Calculated properties

## Ga4P3As (space group Amm2)
PET-MAD-S 1.6 (machine-learned potential) results
E$_{f}$: -0.49 eV per atom